## Ge dangling bond (backed by two Si and one Ge) with N in place of the Ge near the interface of SiO2 on relaxed Si0.5Ge0.5(001), distance from interface 2 into the Si₀.₅Ge₀.₅: 0.5 Å
TASK results
remark: one site in one model; shallow levels aren't counted
stable charge with the Fermi level at the VBM of Si0.5Ge0.5: 0.00 e
stable charge with the Fermi level at the CBM of Si0.5Ge0.5: -2 e